Computed values

formula	case	method	remark	O 1s binding energy shift in the initial-state approximation, relative to the O mean in the pristine film [eV]	ΔEB(O 1s, initial state) with respect to the same site in the defect-free cell [eV]
non-crystalline In-Zn oxide of metal composition In:Zn = 1:5	O atom (bonded to 4 Zn; 2.97 Å from the defect) (the lower in shift of 2 such) at an O vacancy holding one H (charge +1; as H on metal; the missing O was bonded to 4 Zn; nearest metals Zn at 1.9 Å, Zn at 2.0 Å, Zn at 2.0 Å, Zn at 2.6 Å and In at 3.0 Å)	r2SCAN meta-GGA	not checked against measurements; a learned potential made the glass; without the cell's charged background, about 0.2 eV higher per unit of positive charge; with the core hole its sign may differ	0.17	0.10
amorphous oxide with a metal composition of In:Ga:Zn = 1:2:1	O atom (bonded to 3 Ga; 2.51 Å from the defect) at an O vacancy with one H 3.3 Å away (charge -1; as H on metal; the missing O was bonded to 2 Ga and 1 Zn; the metals nearest to the vacant site are In at 1.5 Å, Ga at 1.8 Å, Zn at 2.1 Å, In at 3.2 Å and Ga at 3.3 Å)	r2SCAN meta-GGA	not checked against measurements; a learned potential made the glass; metals trap two of the electrons, and in HSE06 such forms are almost never as stable as charge +1; without the cell's charged background, about 0.2 eV higher per unit of positive charge; with the core hole its sign may differ	0.03	-0.25
amorphous In-Ga-Zn oxide (In:Ga:Zn = 3:2:1)	O atom (bonded to 2 In and 1 Ga; to 3 In and 1 Ga without the defect; 2.47 Å from the defect) at interstitial H (charge -1; as H on metal; nearest metals In at 1.8 Å, Ga at 1.9 Å, Ga at 2.3 Å, In at 2.6 Å and Ga at 3.7 Å)	r2SCAN meta-GGA	not checked against measurements; a learned potential made the glass; usually not the lowest form at this charge; includes a lasting rearrangement of the glass; without the cell's charged background, about 0.2 eV higher per unit of positive charge; with the core hole its sign may differ	-0.37	-0.41
amorphous InGaZnO₄ cooled from the melt at 3 K/ps	O atom (bonded to 1 In, 1 Ga and 2 Zn; 3.63 Å from the defect) at an O vacancy holding one H (charge -1; as H on metal; the missing O was bonded to 1 In, 1 Ga and 1 Zn; nearest metals Zn at 1.7 Å, In at 2.0 Å, Ga at 2.6 Å, Ga at 3.4 Å and Ga at 3.6 Å)	r2SCAN meta-GGA	not checked against measurements; a learned potential made the glass; metals trap two of the electrons, and in HSE06 such forms are almost never as stable as charge +1; without the cell's charged background, about 0.2 eV higher per unit of positive charge; with the core hole its sign may differ	-0.41	-0.14
amorphous-phase Ga₂O₃	O atom (bonded to 3 Ga; 3.39 Å from the defect) at interstitial H (charge +1; as a hydroxyl; nearest metals Ga at 2.4 Å, Ga at 2.5 Å, Ga at 2.7 Å, Ga at 3.0 Å and Ga at 3.5 Å)	r2SCAN meta-GGA	not checked against measurements; a learned potential made the glass; includes a lasting rearrangement of the glass; without the cell's charged background, about 0.2 eV higher per unit of positive charge; with the core hole its sign may differ	0.17	0.02
non-crystalline Ga-Zn oxide of metal composition Ga:Zn = 2:1	O atom (bonded to 2 Ga and 1 Zn; 3.02 Å from the defect) at an O vacancy holding one H (charge -1; as H on metal; the missing O was bonded to 2 Ga and 1 Zn; nearest metals Ga at 1.6 Å, Zn at 1.8 Å, Ga at 3.1 Å, Zn at 3.4 Å and Ga at 3.5 Å)	r2SCAN meta-GGA	not checked against measurements; a learned potential made the glass; metals trap two of the electrons; without the cell's charged background, about 0.2 eV higher per unit of positive charge; with the core hole its sign may differ	-0.17	0.08
amorphous oxide with a metal composition of In:Ga:Zn = 2:3:1	O atom (neighbours Ga at 1.92 Å (which has 3 O), Zn at 1.93 Å (4 O), In at 2.17 Å (6 O), In at 2.50 Å (4 O); 2.44 Å from the defect) at an O vacancy holding one H (charge -1; as H on metal; the missing O was bonded to 2 In and 2 Ga; nearest metals In at 1.6 Å, In at 2.1 Å, Ga at 2.2 Å, Ga at 2.3 Å and Zn at 3.4 Å)	r2SCAN meta-GGA	not checked against measurements; a learned potential made the glass; metals trap two of the electrons, and in HSE06 such forms are almost never as stable as charge +1; without the cell's charged background, about 0.2 eV higher per unit of positive charge; with the core hole its sign may differ	0.20	0.34
amorphous oxide with a metal composition of In:Ga:Zn = 1:4:1	O atom (bonded to 3 Ga and 1 Zn; 2.31 Å from the defect) at an O vacancy holding one H (charge +1; as H on metal; the missing O was bonded to 1 In, 1 Ga and 2 Zn; nearest metals Zn at 1.9 Å, Zn at 1.9 Å, In at 2.2 Å, Ga at 2.5 Å and Ga at 3.6 Å)	r2SCAN meta-GGA	not checked against measurements; a learned potential made the glass; without the cell's charged background, about 0.2 eV higher per unit of positive charge; with the core hole its sign may differ	0.79	0.39